Simulation summary

With r2SCAN, we obtain for the (110) facet of CaScRh2 in Fm-3m, No. 225 a work function of 3.39 eV. Calculations on the (111) facet of B2 ScMg in Pm-3m, No. 221 with r2SCAN yield a work function of 3.20 eV.